{"formula": "Sn on Ga's site with added H near the interface of amorphous HfO2 on amorphous InGa3Zn2O8", "case": "6.3 Å into the amorphous InGa3Zn2O8 from interface 1", "xc": "hybrid DFT (HSE06)", "remark": "one site in one model; shallow levels aren't counted", "stable charge across the gap of amorphous InGa3Zn2O8 [e]": 2}